First-principles data

LDA run on LiZn3 (P63/mmc, #194) finished: density of states within about 0.2 eV of the Fermi energy = 0.250 states/eV per atom
PBEsol run on MgYPdRh (F-43m, #216), on the lattice of MgYPdAu (remark: doubtful: the average over energy may be far from the value at the Fermi level itself, and can even change the other way) finished: density of states within about 0.2 eV of the Fermi energy = 0.490 states/eV per atom
PBEsol+SOC run on TaRu2Cu (I-4m2, #119) finished: density of states within about 0.2 eV of the Fermi energy = 1.256 states/eV per atom
r2SCAN+D3(BJ)-ATM run on ReWSe3Te (P3m1, #156) finished: density of states within about 0.2 eV of the Fermi energy = 0.465 states/eV per atom
PBEsol run on Ni3In2Se2 shandite, -1.5% biaxial strain in the (11-20) plane finished: density of states within about 0.2 eV of the Fermi energy = 0.523 states/eV per atom, strain energy = 3.468 meV atom⁻¹, average in-plane stress (tensile positive) = -2.277 GPa
WC run on V3Co (Pm-3n, #223) finished: density of states within about 0.2 eV of the Fermi energy = 0.802 states/eV per atom
TPSS run on Rh2CdPb3 (Fmmm, #69) finished: density of states within about 0.2 eV of the Fermi energy = 0.768 states/eV per atom
r2SCAN run on TiCuAl (Immm, #71) finished: density of states within about 0.2 eV of the Fermi energy = 0.894 states/eV per atom, Drude ħω_p (rms average over x, y and z) = 4.028 eV, ⟨ρλ⟩ (orientational average) = 10.19 10⁻¹⁶ Ω m²
BEEF-vdW run on La2Pd2GeAs (P-6m2), at 1 GPa finished: density of states within about 0.2 eV of the Fermi energy = 0.622 states/eV per atom
LDA (VWN) run on WRu2Si (P4/mmm, #123) finished: density of states within about 0.2 eV of the Fermi energy = 0.587 states/eV per atom, average Fermi velocity = 5.203 10⁵ m/s
r2SCAN run on B3GaP4 (P3m1, #156) finished: density of states within about 0.2 eV of the Fermi energy = 0.057 states/eV per atom
LDA run on ordered SnTe0.75Se0.25 (C2, #5) finished: density of states within about 0.2 eV of the Fermi energy = 0.273 states/eV per atom